F12 Li1 Mn3 Rb4 (Im-3m)
functional: r²SCAN+U
heat of formation: -3.02 eV per atom

Au1 Rh2 Zn3 Zr3 (P-62m)
functional: r²SCAN
heat of formation: -0.65 eV per atom

Ga2 Ni1 Sc4 Zn1 (R-3m)
functional: r²SCAN
heat of formation: -0.56 eV per atom

La2MgPt2Zn3 (Cm)
functional: r²SCAN
heat of formation: -0.77 eV per atom

Ag7 In2 Mg2 (Imm2)
functional: r²SCAN
heat of formation: -0.07 eV per atom

Au5 Cl1 Rb6 (C2/m)
functional: r²SCAN
heat of formation: -0.57 eV per atom

Cs4 H6 Pt1 (Im-3m)
functional: r²SCAN+rVV10
heat of formation: -0.34 eV per atom

Mo6 Ta5 W1 (Immm)
functional: r²SCAN
heat of formation: -0.19 eV per atom

Au4 Si1 (C222₁)
functional: r²SCAN
heat of formation: -0.02 eV per atom

Hf2 Ir1 Rh1 (Cmcm)
functional: r²SCAN
heat of formation: -0.98 eV per atom

Pd2 Sr3 Zn1 (Pnma)
functional: r²SCAN
heat of formation: -0.51 eV per atom

Ag2 Mn1 Se3 (C2/c)
functional: r²SCAN
heat of formation: -0.33 eV per atom

Al8 Cr4 Si3 (P-1)
functional: r²SCAN
heat of formation: -0.09 eV per atom

CdCrO4 (C2/m)
functional: r²SCAN
heat of formation: -1.70 eV per atom

La1 S3 Sb1 (Pnma)
functional: r²SCAN
heat of formation: -1.37 eV per atom

Ga1 La4 Rh3 (Pmm2)
functional: r²SCAN
heat of formation: -0.74 eV per atom

As2 Cd2 Pb1 (P-3m1)
functional: r²SCAN+rVV10
heat of formation: -0.17 eV per atom

Pt2 Sr1 Zn5 (Immm)
functional: r²SCAN
heat of formation: -0.50 eV per atom

Ba1 O6 Pt1 Ta1 (P312)
functional: r²SCAN
heat of formation: -2.13 eV per atom

NbZn5 (Cmmm)
functional: r²SCAN
heat of formation: -0.10 eV per atom

As4 H3 K1 O12 (P1)
functional: r²SCAN
heat of formation: -1.32 eV per atom

Br6 Ga1 In2 Np1 (R3)
functional: r²SCAN+rVV10
heat of formation: -1.11 eV per atom

Ag1 Mn1 Zn4 (P4/mmm)
functional: r²SCAN
heat of formation: -0.05 eV per atom

B2 Rh1 Ru2 Y1 (Cmmm)
functional: r²SCAN
heat of formation: -0.62 eV per atom

Co1 Rb1 Se3 V1 (P2₁/m)
functional: r²SCAN
heat of formation: -0.90 eV per atom

Cu2 Ni9 Y1 (P4/mbm)
functional: r²SCAN
heat of formation: -0.12 eV per atom

Hf2 N2 O1 (P1)
functional: r²SCAN
heat of formation: -2.46 eV per atom

Br1 Gd1 I1 (Pm)
functional: r²SCAN+rVV10
heat of formation: -1.70 eV per atom

N8 Nd5 Pm3 (R-3m)
functional: r²SCAN
heat of formation: -1.62 eV per atom

Sr2CdRhO6 (P21/c)
functional: r²SCAN
heat of formation: -1.82 eV per atom

Co2 Mn1 (C2/m)
functional: r²SCAN
heat of formation: -0.08 eV per atom

Pm2 Rb3 S6 Sm1 (C2/m)
functional: r²SCAN+rVV10
heat of formation: -2.15 eV per atom